Calculated properties

- Ru(cyclo[CCHCHCHCHCH]) adsorbed on Ru(0001): optB88-vdW//rev-vdW-DF2 (remark: the same calculation in rev-vdW-DF2 missed its lab check) formation energy relative to Ru(s), CH₄(g) and H₂(g) 6.15 eV